Computed values

Formula; System; Theory; Remark; Result
SiH₄* → SiH₃* + H* on Rh(111) precovered with 11.9 F/nm²; 1.01 nm² cell; optB88-vdW//rev-vdW-DF2; "the same calculation in rev-vdW-DF2 missed its lab check on clean surfaces' barriers; it may split as it lands"; energy barrier for the surface reaction from the adsorbed initial state 0.82 eV
breakdown of HCOOH* into HCO* and OH* on an Ir(111) surface carrying a preadsorbed Cl layer of 7.8 atoms per nm²; 1.03 nm² cell; optB88-vdW//rev-vdW-DF2; "the same calculation in rev-vdW-DF2 missed its lab check on clean surfaces' barriers; the layer rearranges into a higher form than its reference, and a lower one may exist; the search may have missed a lower arrangement of the layer"; "energy barrier for the surface reaction from the adsorbed initial state 1.08 eV; activation energy of the reverse reaction from the separately adsorbed products 0.45 eV; E_a,app (from the gas-phase reactant) 0.72 eV"
reaction Ru(CH3)Cp(CO)2* → RuCp(CO)2* + CH3* on Ru(0001) precovered with 10.1 O per nm²; 1.59 nm² cell; optB88-vdW//rev-vdW-DF2; the same calculation in rev-vdW-DF2 missed its lab check on clean surfaces' barriers; energy barrier for the surface reaction from the adsorbed initial state 0.89 eV
the reaction SiI2OC(CH3)(CHC(CH3)(O))* → acac* + SiI2* on Sc/Si-terminated ScSi(010) (axes c < a < b); acac: acetylacetonate; RPBE//rev-vdW-DF2; "only an estimate, as no saddle converged; a reactant or product has no intact minimum; further bonds break past the saddle"; energy barrier for the surface reaction from the adsorbed initial state 0.26 eV
the reaction AlCl3* → AlCl2* + Cl* on Al/Ni-terminated NiAl(110) precovered with 3.2 CH2CHCH2 per nm²; 0.94 nm² cell; RPBE//rev-vdW-DF2; the surface itself rearranges; "energy barrier for the surface reaction from the adsorbed initial state 0.49 eV; difference in gas-referenced transition-state energy between the covered and clean surfaces (covered − clean) 0.54 eV"
CH₃CH(CH₃)OH* → CH₃C(CH₃)OH* + H* on Mo(110) precovered with 2.9 (CH₃)₃CN/nm²; 1.75 nm² cell; optB88-vdW//rev-vdW-DF2; the same calculation in rev-vdW-DF2 missed its lab check on clean surfaces' barriers; "energy barrier for the surface reaction from the adsorbed initial state 1.41 eV; E_a,app (from the gas-phase reactant) 0.80 eV"
CH₃NH₂* → CH₃NH* + H* on the Mo/Si-terminated (110) surface of tetragonal MoSi₂; -; r2SCAN+rVV10//rev-vdW-DF2; the same calculation in rev-vdW-DF2 missed its lab check; "energy barrier for the surface reaction from the adsorbed initial state 1.55 eV; E_a,app (from the gas-phase reactant) 0.13 eV"
the reaction SiHF* → SiF* + H* on Ni/Si-terminated NiSi(010) (axes b < a < c); -; rev-vdW-DF2; this method missed its lab check; energy barrier for the surface reaction from the adsorbed initial state 0.33 eV